Calculated properties

We ran G0W0@ωB97X-D3(BJ)//ωB97X-D3(BJ) on gaseous SiMe2(CF3) (name: dimethyl(trifluoromethyl)silicon) (remark: not checked against measurements) and found that its binding energy of occupied level 19 counted down from the HOMO, degenerate levels counted once is 22.9 eV, its binding energy of occupied level 20 counted down from the HOMO, degenerate levels counted once is 23.5 eV, its binding energy of occupied level 21 counted down from the HOMO, degenerate levels counted once is 37.6 eV and its binding energy of occupied level 22 counted down from the HOMO, degenerate levels counted once is 40.2 eV.
When gaseous Rh(acac)(C4H6) (name: (acetylacetonato)(butadiene)rhodium) is calculated with G0W0@ωB97X-D3(BJ)//ωB97X-D3(BJ) (remark: not checked against measurements), the binding energy of occupied level 19 counted down from the HOMO, degenerate levels counted once is 16.2 eV, the binding energy of occupied level 20 counted down from the HOMO, degenerate levels counted once is 17.0 eV, the binding energy of occupied level 21 counted down from the HOMO, degenerate levels counted once is 17.3 eV, the binding energy of occupied level 22 counted down from the HOMO, degenerate levels counted once is 17.9 eV, the binding energy of occupied level 23 counted down from the HOMO, degenerate levels counted once is 19.0 eV and the binding energy of occupied level 24 counted down from the HOMO, degenerate levels counted once is 20.7 eV.
We ran G0W0@ωB97X-D3(BJ)//ωB97X-D3(BJ) on gaseous Mo(NtBu)2Cl (name: bis(tert-butylimido)chloromolybdenum) (remark: not checked against measurements) and found that its binding energy of occupied level 19 counted down from the HOMO, degenerate levels counted once is 26.8 eV.
We ran G0W0@ωB97X-D3(BJ)//ωB97X-D3(BJ) on gaseous CoCl2(C2H4) (name: dichloro(ethylene)cobalt) (remark: not checked against measurements) and found that its binding energy of occupied level 19 counted down from the HOMO, degenerate levels counted once is 14.6 eV, its binding energy of occupied level 20 counted down from the HOMO, degenerate levels counted once is 15.1 eV, its binding energy of occupied level 21 counted down from the HOMO, degenerate levels counted once is 16.4 eV, its binding energy of occupied level 22 counted down from the HOMO, degenerate levels counted once is 16.4 eV, its binding energy of occupied level 23 counted down from the HOMO, degenerate levels counted once is 17.9 eV and its binding energy of occupied level 24 counted down from the HOMO, degenerate levels counted once is 17.9 eV.
When gaseous Ti(OMe)3(OSiMe3) (name: trimethoxo(trimethylsiloxo)titanium) is calculated with G0W0@ωB97X-D3(BJ)//ωB97X-D3(BJ) (remark: not checked against measurements), the binding energy of occupied level 19 counted down from the HOMO, degenerate levels counted once is 28.6 eV and the binding energy of occupied level 20 counted down from the HOMO, degenerate levels counted once is 30.1 eV.
When gaseous MoO(NMe2) (name: (dimethylamido)oxomolybdenum) is calculated with G0W0@ωB97X-D3(BJ)//ωB97X-D3(BJ) (remark: not checked against measurements), the binding energy of occupied level 19 counted down from the HOMO, degenerate levels counted once is 20.6 eV, the binding energy of occupied level 20 counted down from the HOMO, degenerate levels counted once is 23.5 eV, the binding energy of occupied level 21 counted down from the HOMO, degenerate levels counted once is 26.8 eV and the binding energy of occupied level 22 counted down from the HOMO, degenerate levels counted once is 28.0 eV.
We ran G0W0@ωB97X-D3(BJ)//ωB97X-D3(BJ) on gaseous Si(NMe2)2(OMe) (name: bis(dimethylamido)(methoxo)silicon) (remark: not checked against measurements) and found that its binding energy of occupied level 19 counted down from the HOMO, degenerate levels counted once is 20.2 eV, its binding energy of occupied level 20 counted down from the HOMO, degenerate levels counted once is 20.8 eV, its binding energy of occupied level 21 counted down from the HOMO, degenerate levels counted once is 22.3 eV, its binding energy of occupied level 22 counted down from the HOMO, degenerate levels counted once is 22.9 eV, its binding energy of occupied level 23 counted down from the HOMO, degenerate levels counted once is 27.6 eV and its binding energy of occupied level 24 counted down from the HOMO, degenerate levels counted once is 30.8 eV.
We ran G0W0@ωB97X-D3(BJ)//ωB97X-D3(BJ) on gaseous Mo(EtCp)2H (name: bis(ethylcyclopentadienyl)hydridomolybdenum) (remark: not checked against measurements) and found that its binding energy of occupied level 19 counted down from the HOMO, degenerate levels counted once is 17.9 eV, its binding energy of occupied level 20 counted down from the HOMO, degenerate levels counted once is 20.2 eV, its binding energy of occupied level 21 counted down from the HOMO, degenerate levels counted once is 22.2 eV, its binding energy of occupied level 22 counted down from the HOMO, degenerate levels counted once is 24.5 eV and its binding energy of occupied level 23 counted down from the HOMO, degenerate levels counted once is 26.7 eV.